Simulation summary

Task: estimate the HSE06 hybrid DFT result for the barium aluminum oxide Ba12Al14O33 in P1.
Answer: computed least direct gap 4.17 eV and computed band gap with spin-orbit coupling 4.17 eV

Q: What does HSE06 hybrid DFT give for GaB3As4 in I-42m?
A: The computed least direct gap is 1.61 eV.

Task: estimate the r2SCAN meta-GGA result for Be2P2O7 in Pnma.
Answer: computed least direct gap 7.11 eV

Q: What does HSE06 hybrid DFT give for CdB2O4 (cadmium metaborate) in Pccn?
A: The computed least direct gap is 5.41 eV, the density is 4.53 g/cm³ and the energy above competing phases is 10 meV/atom.

Task: estimate the r2SCAN meta-GGA result for the cesium cobalt sulfide CsCo3S4 in P6/mmm.
Answer: computed least direct gap 0.59 eV

Task: estimate the HSE06 hybrid DFT result for Li13Cu4MgAl15Se7S25 in P1.
Answer: computed least direct gap 4.04 eV and computed band gap with spin-orbit coupling 4.03 eV

Q: What does HSE06 hybrid DFT give for Hf3SnB8O20 in P1?
A: The computed least direct gap is 5.18 eV and the computed band gap with spin-orbit coupling is 5.14 eV.

Q: What does HSE06 hybrid DFT give for double perovskite Ba2ScNbO6 in Fm-3m?
A: The computed least direct gap is 4.28 eV, the density is 6.09 g/cm³ and the energy above competing phases is -74 meV/atom.